single Co adatom on Cu(100) with 0.25 ML Ga substituted into the top layer by transition-state theory on RPBE with r2SCAN+rVV10's prefactor (remark: not checked against measurements; the added element's arrangement is assumed; the prefactor is assumed, and may be tenfold off) → rate per path of exchange with a surface atom (25 °C) 280000 s⁻¹, rate per path of exchange with a surface atom (100 °C) 7.6e+06 s⁻¹, rate per path of exchange with a surface atom (250 °C) 3.3e+08 s⁻¹, rate per path of exchange with a surface atom (400 °C) 2.6e+09 s⁻¹